- amorphous Al₂O₃ surface with an OH density of 7.2 nm⁻², MoO2Cl2 adsorbed on a full inhibitor layer of bis(dimethylamino)dimethylsilane (bound by SiMe2(NMe2)2 + H* → SiC4H12N* + C2H7N; 1.8 per nm²), in-plane cell area 1.11 nm²: optB88-vdW//r2SCAN+rVV10 (remark: not checked against measurements; includes a rearrangement of the surface; one patch of a glass that a learned potential made; the slab has a lower form) molecular adsorption energy, E(surface + molecule) − E(surface) − E(molecule) -1.45 eV